A nearest-neighbor Sc<sub>Si</sub>–B<sub>C</sub> pair in 4H-silicon carbide (space group P6<sub>3</sub>mc) (4H polytype, charge -1, spin 1/2, on the hexagonal site of C and the quasi-cubic site of Si, about Cs symmetry, nucleus: Si with 4 C at 1.86 to 1.89 Å, 4.52 Å from the atom with the most spin, mean of 2 alike) was studied in DFT-HSE06 (remark: the isotropic part lacks core polarization), where its smallest-magnitude principal value of the ²⁹Si hyperfine tensor equals -13.4 MHz, its middle principal silicon-29 HFC value by magnitude equals -13.6 MHz and its largest-magnitude principal value of the ²⁹Si hyperfine tensor equals -20.3 MHz. Nb<sub>Si</sub> in beta-silicon nitride (space group P6<sub>3</sub>/m) (charge -1, spin 1, about Cs symmetry, nucleus: Si with 4 N at 1.67 to 1.78 Å, 2.84 Å from the atom with the most spin) was studied in DFT-HSE06 (remark: the isotropic part lacks core polarization), where its smallest-magnitude principal value of the ²⁹Si hyperfine tensor equals -16.6 MHz, its middle principal silicon-29 HFC value by magnitude equals -17.4 MHz and its largest-magnitude principal value of the ²⁹Si hyperfine tensor equals -18.3 MHz.